HSE06 gives the (001) surface of CsO4Br in I41/amd (11.1 Å film) a surface formation energy of 0.08 J m-2.
PBEsol predicts that a tetragonal PdLaSb2(100) slab in P4/nmm (film 9.0 angstroms in thickness) has a surface formation energy of 0.93 J m-2.